Compound	Symmetry	Case	Method	Remark	Result
NaBiO2	C2/c	-	r2SCAN	without LO-TO splitting	highest optical phonon frequency at Γ 495 1/cm
TaRuC2	P4/mmm	-	PBE	-	elastic stiffness constant C$_{12}$ 341.2 GPa; elastic stiffness constant C$_{13}$ 147.2 GPa; elastic stiffness constant C$_{33}$ 598.7 GPa; elastic stiffness constant C$_{44}$ 76.32 GPa; maximum atom-resolved spin moment 0.397 μ_B; ν (Hill average) 0.335
Sn3Ge5	P-43m	-	LDA	doubtful	N(E) within ~0.2 eV of E$_{F}$ 0.054 states/eV per atom
TiVO4	I-4m2	-	revTPSS	doubtful: it includes the strain energy of another functional's geometry	total energy with respect to the Cm structure 26.55 meV atom⁻¹
BaYAgCuO5	P4mm	-	PBE	-	cell volume per atom 14.0 Å^3/atom
In$_{3}$GaTe$_{2}$Se$_{2}$	P3m1	under biaxial strain of +1% in the (0001) plane	PET-OMAD-S+D3(BJ) (machine-learned potential)	-	E$_{strain}$ 1.406 meV atom⁻¹; average in-plane stress (σ$_{xx}$ + σ$_{yy}$)/2 (tensile > 0) 0.748 GPa
lead zirconate titanate 50/50	I4mm	-	SevenNet-l3i5 (machine-learned potential)	-	formation energy per atom -2.36 eV/atom
GaAlN$_{2}$	P3m1	-	PBE0@PBE	-	calculated bandgap energy 4.38 eV
Cs$_{2}$FCl	P4/mbm	lattice parameters set to Cs$_{2}$FBr values	HSE06@PBE	-	calculated E$_{g}$^dir 5.795 eV
Zr$_{2}$TaNb$_{2}$N$_{5}$	R3m	-	PET-OMAD-S (machine-learned potential)	-	formation energy per atom -1.49 eV/atom
CdHgSe$_{2}$	P3m1	under biaxial strain of -1% in the (0001) plane	r2SCAN	doubtful: the gap is so narrow that the bands may be crossed or inverted	calculated bandgap energy 0.10 eV
In$_{2}$GaAl$_{2}$P$_{5}$	Cm	-	PET-MAD-S 1.6 (machine-learned potential)	-	formation energy per atom -0.54 eV/atom
Ti2W3	C2/m	-	PBEsol	-	average nearest-neighbor distance at the 14-coordinate Ti site 2.914 angstrom
In$_{2}$PAs	P3m1	-	PBEsol	-	cell volume per atom 26.8 Å^3/atom
Pb2TiMoO6	Fm-3m	-	LDA	doubtful: it includes the strain energy of another functional's geometry	formation energy per atom -2.24 eV/atom
Al4P3As	Pm	-	GFN1-xTB (tight binding)	-	cell volume per atom 21.4 Å^3/atom